Q: What does r²SCAN give for LiLa3B2O8 (P-3m1)?
A: The electron mass m* in the basal (ab) plane is 1.6 m_e and the c-axis electron effective mass is 4.0 m_e.

Task: estimate the r2SCAN+rVV10 result for AgBrI (P-1).
Answer: me* at 3° from [11−1] 0.19 m_e, electron effective mass along a direction 18° from [100] 1.6 m_e and conduction-band effective mass 25° off the ac-plane normal 2.0 m_e

Task: estimate the r²SCAN result for Ac4O2S3F2 (P-3m1).
Answer: electron mass m* in the basal (ab) plane 0.68 m_e and c-axis electron effective mass 1.5 m_e

Task: estimate the r²SCAN result for Ca3SiO4Cl2 (P21/c).
Answer: electron effective mass along [010] 0.50 m_e, electron m* at 5° relative to the c axis 0.69 m_e and electron effective mass at 5° from the normal to the bc plane 0.78 m_e

Q: What does r2SCAN+rVV10 give for AlBa2SbSe5 (Cmc21)?
A: The me*[100] is 0.22 m_e, the electron effective mass along [010] is 4.4 m_e and the c-axis electron effective mass is 5.7 m_e.

Q: What does r2SCAN+rVV10 give for potassium gold plutonium sulfide (KAuPuS3) (Cmcm)?
A: The me*[100] is 2.6 m_e and the c-axis electron effective mass is 6.7 m_e.

Q: What does r2SCAN+rVV10 give for mercury zinc telluride (HgZnTe2) (P-4m2)?
A: The electron mass m* in the basal (ab) plane is 0.051 m_e and the c-axis electron effective mass is 0.071 m_e.

Task: estimate the r2SCAN+rVV10 result for C2H7NS (Cc).
Answer: electron m* at 10° relative to the c axis 1.2 m_e, electron effective mass along [010] 1.7 m_e and electron effective mass at 10° from the normal to the bc plane 1.8 m_e